Calculated properties

At the vdW-DF-cx level, HfZrCl8 in P2, no. 3 shows a computed band gap of 3.45 eV.